Simulation summary

HISS run on orthorhombic Au3Pd3Mn2 (#47) finished: calculated band gap = 0.00 eV
PBEsol run on Ta2FeIr2CoAl2 (P-4m2) finished: calculated band gap = 0.00 eV
HSE06 run on LiSeAsS (Cm), -0.5% biaxial strain in the (100) plane finished: calculated band gap = 0.86 eV
PBEsol run on trigonal ZnMnS2 (#156), spin-unpolarized finished: calculated band gap = 0.00 eV
TM run on orthorhombic WAs (#63), (001) in-plane biaxial strain of +3%, no out-of-plane cell relaxation finished: calculated band gap = 0.00 eV
HSE06 run on α-GeSe (Pnma), -3% biaxial strain in the (001) plane finished: calculated band gap = 1.11 eV; vs measured: unstrained GeSe (orthorhombic, Pnma): band gap = 1.16 eV
HISS+SOC run on rhombohedral CuCo3TiTa (#160), +1.6% axial strain in the [0001] direction finished: calculated band gap = 0.00 eV
HSE06 run on high-pressure orthorhombic iron tetraphosphide finished: calculated band gap = 1.86 eV; vs measured: FeP4 (monoclinic, P21/c): band gap = 0.32 eV (300 K, thermal gap, twice the resistivity activation energy, resistivity vs temperature)